Simulation summary

Compound & System & Method & Remark & Net s spin on the atom (in its PAW sphere) [electrons] & Net p spin on the atom (in its PAW sphere) [electrons] & Net d spin on the atom (in its PAW sphere) [electrons] \\
\hline
reduced-density amorphous InGaZnO4 (ρ = 4.75 g cm⁻³) & Ga atom (neighbours O at 1.82, 1.83 and 1.91 Å; nearest metal Zn at 2.96 Å; 1.91 Å from the defect) with the most spin in its sphere at an O vacancy (charge +1; the missing O was bonded to 1 In, 2 Ga and 1 Zn; nearest metals Ga at 1.9 Å, Ga at 2.1 Å, In at 2.3 Å, Zn at 2.5 Å and Ga at 2.9 Å) & r²SCAN & a learned potential made the glass; this form is never the stable one in HSE06 & 0.118 & 0.099 & 0.003 \\